Computed values

Formula; Space group; Case; Method; Result
monoclinic Cd₂Mg₂Se₃Te; C2, No. 5; C interstitial (Cᵢ); r2SCAN+rVV10; "single-atom carbon binding energy in the host -5.07 eV; lattice volume expansion due to a single carbon interstitial 15.1 Å^3; ΔM_tot of the cell on adding one C atom 2 μ_B"
(110)-oriented tetragonal As₄Be₂SiSn surface; I-4, No. 82; -; band alignment in G0W0 (on r2SCAN's bands); "ionization energy (G0W0) 5.89 eV; G0W0 electron affinity of the most stable surface 4.36 eV"